Simulation summary

| Formula | Space group | System | Method | Remark | Result | measured |
|---|---|---|---|---|---|---|
| HgZnSeTe | R3m | - | PBEsol | - | a 4.321 Å; lattice parameter c 21.05 Å | - |
| Mg3Cd3TeS5 | P31m, No. 157 | - | PET-MAD-S 1.6+D3(BJ) (machine-learned potential) | - | bulk modulus B0 56 GPa | - |
| α-CaAlF5 | C2/c | - | HSE06@PBE | - | calculated max. energy gap near EF 9.475 eV; calculated HOMO-LUMO energy gap ΔEHL 9.475 eV | - |
| brookite TiO2 | Pbca | (010) surface, 13.9 Å film | MACE-MPA-0 (machine-learned potential) | - | surface energy per unit area 0.76 J/m2 | TiO2 (brookite, Pbca): mean surface energy 1 J/m² (calorimetry) |
| elpasolite Rb2NaYF6 | Fm-3m, No. 225 | Sc replacing Y (ScY), 1 out of 4 | r²SCAN | - | a 8.760 Å; average distance from the dopant site to its 6 nearest neighbors 2.032 Å | - |
| SnCSi6 | R3m, No. 160 | Sb replacing C (SbC), 1 out of 4 | MACE-MPA-0 (machine-learned potential) | - | substitution energy E_sub -0.92 eV | - |
| rock-salt InN | Fm-3m | neutral N interstitial, 32-atom cell | PBE | doubtful | electronic DOS in a window of about ±0.4 eV centered on the Fermi energy 0.133 states/eV per atom | - |
| SiC | P3m1, No. 156 | - | HSEsol | - | calculated max. energy gap near EF 2.602 eV; calculated HOMO-LUMO energy gap ΔEHL 2.602 eV | SiC (6H, P63mc): band gap 3.0 eV (298 K) |
| Cs3La2LuS6 | C2/m | - | PET-OMat-S (machine-learned potential) | - | volume 31.4 Å³/atom | - |
| MoSiC2 | P3m1 | (11-20) surface, 7.8 Å film | PBE | - | mean nearest-neighbour distance 1.897 Å; extent of the slab's atomic coordinates along the surface normal 6.482 Å; separation of the closest pair of atoms 1.812 Å | - |
| Mo3ReS8 | Pmm2, No. 25 | - | LDA | - | electronic DOS in a window of about ±0.4 eV centered on the Fermi energy 0.240 states/eV per atom | - |
| Hg2ZnTeS2 | Cm | neutral Zn interstitial, 30-atom cell | r²SCAN | - | maximum change in position of a host atom 1.572 Å | - |
| GeS(11-20) | R3m, No. 160 | 11.3 Å thick film | BLYP | doubtful: it includes the strain energy of another functional's geometry | surface energy per unit area -0.15 J/m2 | - |
| Ru2Al3 | I4/mmm, No. 139 | Ga replacing Al (GaAl) (next to 9 Al and 5 Ru), 1 out of 27 | PBE | - | electronic DOS in a window of about ±0.4 eV centered on the Fermi energy 0.331 states/eV per atom | - |
| FeCoMnNi(110) | P4mm, No. 99 | 4.1 Å thick film | PBE | - | electron work function 4.59 eV | - |
| W4Mo3 | I4/mmm | (110) surface, 4.4 Å film | PBEsol | - | electron work function 4.56 eV | - |